formula & symmetry & system & method & result & expt. \\
\hline
thorium silicate & I41/amd, #141 & - & Boltzmann equation in r²SCAN & Wigner coherence term as a fraction of the total lattice thermal conductivity at 300 K (r2SCAN, Boltzmann transport) 2.00 %; ratio of maximum to minimum directional lattice thermal conductivity at 300 K from the Boltzmann transport equation with the r2SCAN functional 1.25; lattice thermal conductivity along the least conductive direction at 300 K (BTE, r2SCAN) 14.17 W/(m K); mean relative phonon linewidth at 300 K (BTE, r2SCAN) 0.90 %; average lattice thermal conductivity at 300 K (r2SCAN) 15.37 W/(m K) & - \\
ZrWO4 & I41/amd, #141 & - & Boltzmann equation in r²SCAN+U & κC/(κP + κC) at T = 300 K (r2SCAN+U phonon BTE) 7.70 %; average frequency-normalised phonon broadening at 300 K from r2SCAN+U Boltzmann transport calculations 2.44 % & - \\
NdAlTeO6 & P-31c, #163 & - & r²SCAN & average volume per atom 12.6 A^3/atom & - \\
Ca2AuIn & Fm-3m, #225 & - & r²SCAN & ΔEf -0.64 eV atom⁻¹ & - \\
WRe2B & Cmcm, #63 & - & r²SCAN & bulk modulus 378 GPa & - \\
ZrMo7(112) slab & P4/mmm, #123 & - & GGA-PBEsol & WF 4.46 eV & - \\
ZrSn2O6 & P-31m, #162 & - & r²SCAN+rVV10 & density ρ 6.46 g/cm3; energy above the convex hull of competing phases 101 meV atom⁻¹; cohesive energy per atom 5.80 eV atom⁻¹ & - \\
HgIn4As4Se(11-20) slab & R3m, #160 & - & r²SCAN+rVV10 & E_vac − E_VBM 5.24 eV & - \\
Fe8Al & I4/mmm & (100) surface & r²SCAN & surface energy σ 2.26 J m-2 & - \\
AlICl2 & C2/m, #12 & - & r²SCAN+rVV10 & magnetic moment 0.00 μB/atom & - \\
Fe4Ti2O9 & P1 & - & r²SCAN+U & site magnetic moment (max.) 3.89 μ_B; spontaneous magnetization 0.00 T; FM stabilisation energy against the most favourable competing order -125 meV per magnetic atom & - \\
Hf3ZrO8 & I-42m, #121 & - & Boltzmann equation in r²SCAN & Wigner coherence term as a fraction of the total lattice thermal conductivity at 300 K (r2SCAN, Boltzmann transport) 26.00 %; maximum-to-minimum directional phonon thermal conductivity ratio at 300 K from the r²SCAN functional 1.14; κ_lat along the lowest-conductivity axis (T = 300 K, r²SCAN) 2.87 W/(m K); r2SCAN average phonon linewidth-to-frequency ratio at 300 K 7.3 %; orientation-averaged phonon thermal conductivity at 300 K from r²SCAN Boltzmann transport calculations 3.13 W/(m K) & - \\
La2(CN2)3 & C2/m, #12 & - & r²SCAN & shear modulus of elasticity 30 GPa; tensile modulus 80 GPa & - \\
Ta8B11 & Imm2, #44 & - & r²SCAN & average volume per atom 10.4 A^3/atom & - \\
calcium orthostannate & Pbam, #55 & - & HSE & theoretical bandgap energy 4.55 eV & band gap = 5.05 eV \\
BaSn3O4 & P-62c, #190 & - & r²SCAN & bulk modulus 40 GPa & - \\
CuAlGeS4 & I-4 & - & TASK & theoretical TASK lowest direct band gap minus fundamental band gap 0.24 eV & - \\
BaMnTe2(100) slab & Pnma, #62 & - & r²SCAN+rVV10 & surface energy σ 0.49 J m-2 & - \\
Sc2Hf3N4 & P-3m1 & (10-13) surface & r²SCAN & WF 2.90 eV & - \\
ZnMnCr4S8 & F-43m, #216 & start: r²SCAN & DFT (r²SCAN) & starting DFT (r2SCAN) gap for G0W0 1.01 eV & - \\
IrTaO4 & I41md, #109 & - & HSE & theoretical direct gap Eg^dir 2.51 eV; theoretical band gap including spin-orbit coupling 2.35 eV; density ρ 10.73 g/cm3; energy above the convex hull of competing phases 42 meV atom⁻¹ & - \\
YZr2N3 & I4/mmm, #139 & - & GGA-PBEsol & average volume per atom 12.5 A^3/atom & - \\
SnSi2S6 & C2/c & - & phonons at Γ and the response to a field (r²SCAN+rVV10) & zero-frequency dielectric constant ε(0) given to AMSET 8.8; polar phonon effective energy ħω_eff 31 meV & - \\
Ca2ZrO4 & Pbam & - & r²SCAN & density ρ 4.23 g/cm3; energy above the convex hull of competing phases -7 meV atom⁻¹; cohesive energy per atom 6.52 eV atom⁻¹ & - \\